First-principles data

compound & symmetry & theory & remark & E$_{form}$ [eV atom⁻¹] & measured \\
\hline
SnWSe2Te2 & P3m1 & MS-PBEl & doubtful: it includes the strain energy of another functional's geometry & -0.06 & - \\
Fe$_{3}$Ni & #47 & MACE-MPA-0 (machine-learned potential) & doubtful: it relaxed to a cell whose proportions differ from the given one's by over 8% & 0.06 & - \\
Ru4Ni2Al3Ga3 & I4/mmm & DFT-r2SCAN & - & -0.55 & - \\
Au$_{2}$CuAsSe$_{4}$ & #121 & DFT-r2SCAN & - & 0.00 & - \\
BiCu$_{3}$S$_{4}$ & #215 & DFT (LDA) & - & -0.32 & - \\
ScCsTe$_{2}$ & #166 & DFT-r2SCAN & - & -1.48 & - \\
PbZrY & #129 & r²SCAN+rVV10 & doubtful: it includes the strain energy of another functional's geometry & -0.56 & - \\
HgZn$_{3}$S$_{3}$Se & #38 & DFT-r2SCAN & - & -0.76 & - \\
Hg$_{4}$MgSe$_{2}$Te$_{3}$ & #119 & SevenNet-0 (machine-learned potential) & - & -0.38 & - \\
SnCuBa & #187 & DFT-HSE06 & doubtful: it includes the strain energy of another functional's geometry & -0.43 & - \\
CrMgF$_{6}$ & #148 & DFT-PBEsol & - & -2.87 & - \\
Al$_{2}$Ga$_{4}$As$_{5}$Sb & #156 & DFT-PBEsol & - & -0.27 & - \\
Sn3SiO8 & R-3 & LAK & doubtful: it includes the strain energy of another functional's geometry & -2.00 & - \\
LaIn & Imma & DFT-HSE06 & doubtful: it includes the strain energy of another functional's geometry & -0.63 & - \\
ZrGaCd2 & I4/mmm & PET-OMAD-S (machine-learned potential) & - & -0.19 & - \\
Ba2AlInO5 & Fmm2 & SevenNet-l3i5 (machine-learned potential) & - & -2.39 & - \\
ZnAs$_{2}$Te & #160 & r²SCAN+rVV10 & doubtful: it includes the strain energy of another functional's geometry & -0.11 & - \\
AlIn$_{3}$Sc$_{2}$N$_{6}$ & #65 & DFT (LDA) & doubtful: it includes the strain energy of another functional's geometry & -0.93 & - \\
AlCaLa$_{2}$ & #99 & MACE-MPA-0 (machine-learned potential) & - & -0.12 & - \\
NiSi & Immm & rev-vdW-DF2 & - & -0.34 & NiSi (Pnma): formation enthalpy -85.9 kJ/mol \\
In$_{2}$Pd$_{3}$Au & #38 & MACE-MPA-0 (machine-learned potential) & - & -0.44 & - \\
BeRbAs & #187 & DFT-r2SCAN & - & -0.49 & - \\
AlCuPdBa & #160 & rMS-RPBEl & - & -0.41 & - \\
Na2CuSbS4 & I-42m & PET-OMAD-S (machine-learned potential) & - & -0.53 & - \\